Computed values

## Fe5Pt4Pd(110) surface (#10), 4.6 Å thick
HSE12s results
work function: 4.8 eV

## BaAg2Al, (11-20) surface slab, around 11 Å in thickness, indices relative to the ordered structure's axes, outermost Ag exchanged for Cu
BLYP results
work function: 2.3 eV

## Ca3Ag2(100) surface (#127), 8.0 Å thick
PBEsol results
work function: 3.0 eV

## HfFe2Ge(110) surface (#225), 16.7 Å thick
PBEsol results
remark: doubtful
work function: 4.3 eV

## Mo2Ru3Ni(11-20) surface (#187), 8.2 Å thick
HSE06 results
remark: doubtful
work function: 4.1 eV

## Ga4TeSeS2, arsenic substitutional on selenium (As(Se)) in a sheet, on 1 of 4 sublattice sites
PBEsol results
remark: doubtful
work function: 5.2 eV

## Fe3As (P63/mmc), (10-10) surface, 8.7 Å film
PBEsol results
work function: 4.6 eV

## La2PAs (R-3m), (11-20) surface, 6.4 Å film
vdW-DF-C09 results
work function: 3.1 eV

## Ni2CuAl3(110) surface (#123), 4.1 Å thick
mTASK results
remark: doubtful: the run may have ended in a false, metastable or unconverged electronic or spin state
work function: 4.5 eV

## PdAuSb2(10-10) surface (#164), 14.7 Å thick
LDA+SOC results
work function: 4.8 eV

## La3Cu(110) surface (#123), 5.1 Å thick
r²SCAN results
work function: 2.7 eV

## Co2Cu3Al2(11-20) surface (#160), 3.9 Å thick
PBEsol results
work function: 4.5 eV

## Mg2Pd(101) surface (#140), 6.3 Å thick
r²SCAN results
work function: 3.9 eV

## V2Pd2C(10-11) surface (#166), 4.9 Å thick
PBEsol results
work function: 4.4 eV

## Mn2Rh3Ge, (010) surface slab, around 13 Å in thickness, indices relative to the ordered structure's axes, outermost Mn exchanged for Fe
PBEsol results
work function: 4.8 eV

## CrMoCN (P-3m1), (11-20) surface, 4.1 Å film
r²SCAN results
work function: 4.2 eV

## TaCoNiAl(110) surface (#216), 6.3 Å thick
r²SCAN results
work function: 4.5 eV

## Au5CuSn6(10-10) surface (#162), 6.4 Å thick
PBEsol results
work function: 4.5 eV

## CsCl-type RhZn(110) surface, 18.9 Å thick
HSE06 results
work function: 4.8 eV

## Mn2Fe(100) surface (#12), 4.3 Å thick
r²SCAN results
work function: 4.5 eV

## MnFe2Ni3(110) surface (#38), 3.7 Å thick
PBEsol results
work function: 4.3 eV

## Sc3Ru2NiSn3, (10-10) surface slab, film thickness ~13 Å, plane indexed on the ordered lattice
MGGAC results
work function: 4.1 eV

## CaMg2Cu2, (010) surface slab, around 9 Å in thickness, indices relative to the ordered structure's axes, outermost Mg exchanged for In
LDA results
work function: 3.9 eV

## Ti3WRu2, (110) film, about 9 Å thick, with Ir for the outermost Ru
PBEsol results
work function: 4.6 eV

## BaSrMgPd (R3m), (11-20) surface, 4.6 Å film
r2SCAN+SOC results
work function: 2.5 eV

## HfNiGa (P-62m), (10-10) surface, 5.9 Å film
r²SCAN results
work function: 4.1 eV

## Mg4SnSb(101) surface (#123), 11.8 Å thick
BEEF-vdW results
work function: 3.1 eV

## Rh3Ga(311) surface (#221), 11.4 Å thick
r2SCAN+SOC results
work function: 4.8 eV

## Hf3Ti2C2N3(010) surface (#44), 4.5 Å thick
r2SCAN+SOC results
work function: 2.5 eV

## Mn6CN2 (P-31m), (11-20) surface, 9.4 Å film
optPBE-vdW results
work function: 4.0 eV

## In4SnTe5(100) surface (#139), 6.6 Å thick
optB88-vdW results
work function: 4.6 eV

## Ni3Sn2Sb(110) surface (#63), 5.9 Å thick
HSEsol results
work function: 4.5 eV